Ti2NiPtSi2 (P-4m2) / DFT-PBE / TiNiSi–TiPtSi mixing energy (F-43m endmembers as reference): 17.19 meV per atom